Crystal; Space group; System; Method; Remark; Calculated band gap [eV]
MoTaSe4; No. 51; atomically thin sheet, 2 layers; HSE06+D3(BJ); -; 0.00
ordered InAs0.2Sb0.8(100) surface; No. 44; 9.1 Å film; GGA-PBEsol; -; 0.78
Sb2STe2; No. 6; -; LDA; doubtful: the gap is so narrow that the bands may be crossed or inverted; 0.07
Fe6Ga; R-3m; (0001) surface, 11.4 Å film; HISS; -; 0.00
CsSnBr3; P4/mbm; -; TPSS; -; 0.79
MgY4Zn2Al; R-3m; (10-10) surface, 5.9 Å film; HSE; -; 0.00
In2Sr2O5(100) surface; No. 12; 9.6 Å film; HSEsol; -; 2.54
Pt2SSe3; Pm; sheet, 2 layers; HSE06+D3; -; 1.07